First-principles data

When Sn substituting for Sb (Sn_Sb) (site 4 of 4) in HgGa4Sb4Se in Cm, monoclinic (on 1 of 12 sublattice sites) is calculated with DFT-LDA (remark: doubtful: it includes the strain energy of another functional's geometry), the substitution energy E_sub is 0.58 eV. We ran r2SCAN+rVV10+SOC on a neutral Si monovacancy (V_Si) (site 1 of 3) in Pt2Ni12Si7 in P-6, hexagonal (42-atom host supercell, chemical potentials taken from the elemental phases) (remark: doubtful: it includes the strain energy of another functional's geometry) and found that its energy of formation is 3.13 eV. When a neutral Pd monovacancy (V_Pd) in HfFePdAl in I-4m2, tetragonal (32-atom host supercell, chemical potentials taken from the elemental phases) is calculated with PET-OMat-S (machine-learned potential), the energy of formation is 1.63 eV. We ran HSEsol on the (010) surface of PbCd2ZnSe4 in Cm, monoclinic (4.2-Å-thick slab) and found that its EA is 2.83 eV. We ran HSE06 hybrid DFT on CeTiGe in I4/mmm, tetragonal and found that its magnetization M is 1.01 μB per atom. When the (010) surface of Sn2SiGe2 in C2/m (7.6 Å film) is calculated with OFR2, the work function φ is 4.34 eV. When H substituting for O (H_O) (5-fold site) in tristrontium silicate in P4/ncc, tetragonal (on 1 of 20 sublattice sites) is calculated with r2SCAN meta-GGA, the total magnetic moment per cell is 1 μ_B and the max. atomic spin moment m_s is 0.064 μ_B. We ran OFR2 on Al substituting for Ge (Al_Ge) in CaPtGe in P21/c, monoclinic (Al doping level: 25%) and found that its density of states within about 0.4 eV of the Fermi energy is 0.325 states/eV per atom.